We ran r2SCAN on VMoC (Pca21) and found that its density of states N(E) averaged over approximately EF ± 0.4 eV is 0.535 states/eV per atom.